Compound	Case	Method	Remark	Core-level Si 2p binding-energy shift (relative to the same atom without the defect) [eV]	Initial-state part of the Si 2p shift (relative to the same atom without the defect) [eV]	Final-state (screening) part of the Si 2p shift (relative to the same atom without the defect) [eV]
SiO2/Si(001)	Si atom (bonded to 3 O at 1.61 to 1.64 Å and 1 N at 1.71 Å; bonded to the added N; 3.2 Å into the amorphous SiO2 from the interface) at a Si dangling bond (backed by three O) with added NH2 (charge 0; 2.7 Å into the amorphous SiO2 from the interface) in a stack	PBEsol ΔSCF on HSE06 geometries	atoms' shifts narrowly missed their lab check; one small model of the interface; the frozen core made Si's shifts 12% too large in test molecules	0.24	0.25	-0.01